DFT results

Crystal & System & Functional & Remark & Mean energy of the Ce f level in the conduction band (above the valence band edge) [eV] & Bottom of the Ce f level in the conduction band (above the valence band edge) [eV] & Top of the Ce f level in the conduction band (above the valence band edge) [eV] & Filling of the Ce f level in the conduction band [%] & Share on Ce of the Ce f level in the conduction band [%] \\
\hline
Zn₂SnO₄ (P₄₁₂₂) doped with 1.5×10^21 cm^-3 Ce on Sn sites (12.5% substitution) & periodic array of neutral dopants, at the undoped r2SCAN lattice, no spin-orbit coupling & HSE06 on r2SCAN geometries & not checked against measurements & 4.29 & 4.04 & 4.50 & 0.0 & 95 \\